## ScAl5N6 (P3m1), +3% biaxial strain in the (0001) plane, other dimensions held
HSE results
calculated min. direct gap: 4.322 eV

## SnIn$_{2}$F$_{4}$ (I4/mmm, No. 139)
vdW-DF2 results
remark: without LO-TO splitting
ω$_{max}$(Γ): 305 cm-1

## Mo (Cccm, No. 66)
HSE results
calculated E$_{g}$: 0.0 eV
lab value: Mo (phase not stated): band gap 0 eV (a metal, no gap)

## AgNi$_{3}$Fe$_{2}$ (P4/mmm, No. 123)
GGA-PBEsol results
polycrystalline shear wave velocity: 2.858 km/s
Debye temperature from elastic constants: 419.8 K

## CuW$_{2}$Ta$_{2}$ (C2/m, No. 12), using the Ta$_{2}$W$_{2}$Mo cell parameters
PET-MAD-S 1.6 (machine-learned potential) results
remark: without LO-TO splitting
ω$_{max}$(Γ): 175 cm-1

## KMg2Cd2Bi3 (R-3m)
DFT-LDA results
remark: doubtful: the cell isn't fully relaxed
ΔH$_{f}$: -0.2 eV atom⁻¹

## LaSnSbS6 (P312)
TASK results
remark: doubtful
electron band mass: 0.85 mₑ

## PdCu$_{2}$Ti$_{3}$ (P4/mmm, No. 123)
GGA-PBEsol results
remark: without LO-TO splitting
ω$_{max}$(Γ): 249 cm-1

## Sn$_{2}$Cd$_{2}$P$_{3}$Sb (C2, No. 5), (010) in-plane biaxial strain of +3%
r²SCAN results
minimum optical phonon frequency ω$_{min}$ at the Γ point (imaginary modes negative): 52.48 cm-1

## AlGaSc$_{3}$N$_{5}$ (R3m, No. 160), uniaxial strain ∥ [0001]: +3%, transverse dimensions constant
r²SCAN results
minimum optical phonon frequency ω$_{min}$ at the Γ point (imaginary modes negative): 63.28 cm-1
average high-frequency dielectric constant: 5.875
directionally averaged long-wavelength refractive index: 2.424
birefringence (n$_{e}$ − n$_{o}$): -0.064

## AlKF$_{2}$Cl$_{2}$ (P4/mmm, No. 123)
HSE03 results
volume per atom: 18 Å3/atom

## BaCaIr2Ge6 (Amm2)
HSE results
volume per atom: 20 Å3/atom

## LaScO$_{3}$ (C2/c, No. 15)
GGA-PBEsol results
orientationally averaged effective hole mass (harmonic average): 0.861 mₑ
VRH shear modulus G: 77.92 GPa
Hill-averaged Young's modulus: 200.4 GPa
highest Gamma-point phonon wavenumber of the calculated cell: 682.9 cm-1
Hill-averaged Poisson ratio: 0.286
polycrystalline longitudinal elastic wave velocity v$_{l}$: 6.644 km/s

## ZnCu$_{2}$SiS$_{4}$ (Pc, No. 7), (001) in-plane biaxial strain of -1.5%
GGA-PBEsol results
minimum optical phonon frequency ω$_{min}$ at the Γ point (imaginary modes negative): 65.01 cm-1
average high-frequency dielectric constant: 7.766
directionally averaged long-wavelength refractive index: 2.787

## Li$_{3}$SbS$_{4}$ (P$\bar{4}$3m, No. 215)
HSE results
remark: without LO-TO splitting
ω$_{max}$(Γ): 392 cm-1

## AlIn$_{3}$Sc$_{2}$N$_{6}$ (C2/m, No. 12)
vdW-DF-cx results
calculated min. direct gap: 2.110 eV

## NaICl2 (P63/mmc)
GGA-PBEsol results
calculated E$_{g}$: 1.3 eV

## rutile HfO2 (P42/mnm)
SevenNet-0 (machine-learned potential) results
highest Gamma-point phonon wavenumber of the calculated cell: 736.3 cm-1

## Mg$_{2}$SiGeSb$_{4}$ (I$\bar{4}$, No. 82)
r²SCAN results
a-axis lattice constant: 6.408 angstrom
unit-cell parameter c: 12.01 angstrom
density: 4.286 g/cm³
average nearest-neighbor distance: 2.655 angstrom

## MgCa$_{3}$Se$_{4}$ (P$\bar{4}$3m, No. 215)
r²SCAN results
density: 2.902 g/cm³
average nearest-neighbor distance: 2.694 angstrom
mean nearest-neighbour (NN) distance of magnesium for a coordination number of 4: 2.608 angstrom
mean nearest-neighbour (NN) distance of calcium for a coordination number of 4: 2.836 angstrom

## BaSbH (R3m, No. 160)
GGA-PBEsol results
remark: doubtful: the gap is so narrow that the bands may be inverted
orientationally averaged effective hole mass (harmonic average): 0.216 mₑ

## Al$_{2}$PAs (P3m1, No. 156), at p = 1 GPa
GGA-PBEsol results
volume per atom: 21 Å3/atom

## Sc$_{2}$CdO$_{4}$ (P$\bar{4}$2m, No. 111)
TASK results
orientationally averaged effective hole mass (harmonic average): 1.956 mₑ

## Ag2GaBO4 (I-4), -0.75% biaxial strain in the (001) plane
MACE-MPA-0+D3(BJ) (machine-learned potential) results
minimum optical phonon frequency ω$_{min}$ at the Γ point (imaginary modes negative): 64.32 cm-1